| Formula | Space group | Method | Result |
|---|---|---|---|
| LaYAu<sub>2</sub>Ge<sub>2</sub> | No. 156 | r2SCAN | mean Bader charge (La) 1.61 e; mean Bader charge (Y) 1.81 e; mean Bader charge (Au) -1.16 e; mean Bader charge (Ge) -0.55 e |
| Y<sub>5</sub>Bi<sub>3</sub>S | No. 193 | r²SCAN+rVV10 | mean Bader charge (Y) 1.45 e; mean Bader charge (Bi) -1.91 e; mean Bader charge (S) -1.54 e |
| RbNaLi<sub>6</sub>Si<sub>2</sub>O<sub>8</sub> | No. 12 | r2SCAN | mean Bader charge (Rb) 0.83 e; mean Bader charge (Na) 0.88 e; mean Bader charge (Li) 0.89 e; mean Bader charge (Si) 3.29 e; mean Bader charge (O) -1.71 e |
| YIrSn<sub>2</sub> | No. 63 | r2SCAN | mean Bader charge (Y) 1.68 e; mean Bader charge (Ir) -1.65 e; mean Bader charge (Sn) -0.01 e |
| ZrAu<sub>3</sub>Zn<sub>6</sub> | No. 11 | r2SCAN | mean Bader charge (Zr) 1.49 e; mean Bader charge (Au) -0.91 e; mean Bader charge (Zn) 0.21 e |
| EuNiGe<sub>3</sub> | No. 107 | r2SCAN | mean Bader charge (Eu) 1.35 e; mean Bader charge (Ni) -0.43 e; mean Bader charge (Ge) -0.30 e |
| HfGeSe4 | Cmc21 | r²SCAN+rVV10 | mean Bader charge (Hf) 1.96 e; mean Bader charge (Ge) 0.58 e; mean Bader charge (Se) -0.64 e |
| SrCuZn | No. 187 | r2SCAN | mean Bader charge (Sr) 1.34 e; mean Bader charge (Cu) -0.79 e; mean Bader charge (Zn) -0.55 e |
| Y<sub>3</sub>RhSn<sub>3</sub>Ge<sub>2</sub> | No. 189 | r2SCAN | mean Bader charge (Y) 1.62 e; mean Bader charge (Rh) -1.17 e; mean Bader charge (Sn) -0.29 e; mean Bader charge (Ge) -1.41 e |
| Ti<sub>5</sub>C<sub>3</sub>As<sub>2</sub> | No. 166 | r2SCAN | mean Bader charge (Ti) 1.63 e; mean Bader charge (C) -1.96 e; mean Bader charge (As) -1.14 e |
| delta-Pd<sub>2</sub>Al<sub>3</sub> | - | r2SCAN | mean Bader charge (Pd) -2.63 e; mean Bader charge (Al) 1.76 e |
| Fe<sub>3</sub>OF<sub>5</sub> | No. 65 | r²SCAN+U | mean Bader charge (Fe) 1.73 e; mean Bader charge (O) -1.21 e; mean Bader charge (F) -0.80 e |
| AuAs<sub>3</sub>Te<sub>4</sub> | No. 139 | r²SCAN+rVV10 | mean Bader charge (Au) -0.26 e; mean Bader charge (As) -0.06 e; mean Bader charge (Te) 0.11 e |
| Rb<sub>3</sub>BeCl<sub>5</sub> | No. 140 | r²SCAN+rVV10 | mean Bader charge (Rb) 0.87 e; mean Bader charge (Be) 1.72 e; mean Bader charge (Cl) -0.86 e |
| TaNb6W | P4/mmm | r2SCAN | mean Bader charge (Ta) -0.24 e; mean Bader charge (Nb) 0.21 e; mean Bader charge (W) -1.03 e |
| Rb<sub>3</sub>H<sub>3</sub>P<sub>2</sub>O<sub>8</sub> | No. 12 | r2SCAN | mean Bader charge (Rb) 0.90 e; mean Bader charge (H) 0.65 e; mean Bader charge (P) 3.85 e; mean Bader charge (O) -1.54 e |
| CuMnInTe3 | Cm | r²SCAN+rVV10 | mean Bader charge (Cu) 0.22 e; mean Bader charge (Mn) 0.94 e; mean Bader charge (In) 0.81 e; mean Bader charge (Te) -0.66 e |
| SrCaMn<sub>2</sub>O<sub>6</sub> | No. 121 | r²SCAN+U | mean Bader charge (Sr) 1.61 e; mean Bader charge (Ca) 1.62 e; mean Bader charge (Mn) 2.02 e; mean Bader charge (O) -1.21 e |
| NiRh4Zn2Sn | P4/mmm | r2SCAN | mean Bader charge (Ni) 0.30 e; mean Bader charge (Rh) -0.52 e; mean Bader charge (Zn) 0.48 e; mean Bader charge (Sn) 0.82 e |
| Hf<sub>5</sub>AlPb<sub>2</sub> | No. 140 | r2SCAN | mean Bader charge (Hf) 0.90 e; mean Bader charge (Al) -1.27 e; mean Bader charge (Pb) -1.61 e |
| C<sub>8</sub>H<sub>24</sub>N<sub>6</sub>NiO<sub>4</sub> | No. 2 | r²SCAN+rVV10 | mean Bader charge (N) -0.60 e; mean Bader charge (H) 0.12 e; mean Bader charge (Ni) 1.16 e; mean Bader charge (C) 0.25 e; mean Bader charge (O) -0.62 e |
| Ge<sub>4</sub>Te<sub>9</sub> | No. 29 | r²SCAN+rVV10 | mean Bader charge (Ge) 0.42 e; mean Bader charge (Te) -0.19 e |
| Mg<sub>2</sub>IrAg | No. 225 | r2SCAN | mean Bader charge (Mg) 1.60 e; mean Bader charge (Ir) -2.31 e; mean Bader charge (Ag) -0.88 e |
| Ba<sub>7</sub>EuIr<sub>2</sub>O<sub>12</sub> | No. 155 | r2SCAN | mean Bader charge (Ba) 1.52 e; mean Bader charge (Eu) 1.79 e; mean Bader charge (Ir) 1.46 e; mean Bader charge (O) -1.28 e |